Simulation summary

When Nb3W (Cmmm, orthorhombic) is calculated with r²SCAN, the mean atomic volume is 17.4 Å³ per atom.
When CoGaSn (F-43m, cubic) is calculated with r²SCAN, the shear elastic modulus is 46 GPa and the elastic modulus is 122 GPa.
We ran r²SCAN on LiZn3 (Pnma) and found that its theoretical density is 6.03 g cm⁻³, its energy relative to competing phases is 55 meV per atom, its cohesive energy is 1.61 eV per atom and its Fermi-level density of states is 0.23 per eV per atom.
When Mg2CdCl6 (P-31m, trigonal) (temperature: 300) is calculated with Boltzmann equation in r2SCAN+rVV10, the r2SCAN BTE lattice thermal conductivity at room temperature, averaged over x, y and z is 2.55 W/m-K, the lowest directional κ_L at room temperature (r2SCAN+vdW) is 0.85 W/m-K, the ratio of largest to smallest principal lattice thermal conductivity at room temperature from the phonon Boltzmann equation at the r²SCAN level is 3.98, the mean relative phonon linewidth at room temperature (dispersion-corrected r2SCAN) is 3.1 % and the wave-like tunneling fraction of the lattice thermal conductivity at room temperature from the Boltzmann transport equation with r2SCAN is 7.86 %.
We ran r²SCAN on Fe2Ga (P-3m1, trigonal) and found that its theoretical density is 8.11 g cm⁻³, its energy relative to competing phases is 5 meV per atom, its cohesive energy is 4.17 eV per atom and its Fermi-level density of states is 0.31 per eV per atom.
We ran HSE on LaNiSb (F-43m, cubic) and found that its computed lowest direct bandgap is 1.45 eV.
We ran r2SCAN with the coupling to phonons on Li2PdH3 (C2/m, monoclinic) (spin-orbit: if heavy) and found that its linear specific heat coefficient γ_el (r2SCAN, incl. any SOC correction) is 1.10 mJ/(mol K²).
We ran r2SCAN+rVV10 on AcCoC2 (P4_1, tetragonal) and found that its shear elastic modulus is 72 GPa and its elastic modulus is 184 GPa.